Computed values

rhombohedral CuInAl4S8 [R3m] was studied in DD-RSH-CAM with spin-orbit coupling, where its offset of the lowest direct gap above the band gap calculated with DD-RSH-CAM equals 0.00 eV.

orthorhombic bismuth tungsten oxide [Pca21] was studied in DD-RSH-CAM with spin-orbit coupling, where its offset of the lowest direct gap above the band gap calculated with DD-RSH-CAM equals 0.02 eV.

Within DD-RSH-CAM with spin-orbit coupling, orthorhombic CsPbLaF6 [Imm2] is found to have an offset of the lowest direct gap above the band gap calculated with DD-RSH-CAM of 0.04 eV.

Within DD-RSH-CAM with spin-orbit coupling, cubic ordered Cd0.25Zn0.75Se [P-43m] is found to have an offset of the lowest direct gap above the band gap calculated with DD-RSH-CAM of 0.00 eV.